DFT results

At the r2SCAN level, LaPdPtIn (No. 164) shows a wavelength (dip in reflectance) of 530 nm and a reflectance (dip in reflectance) of 38 %.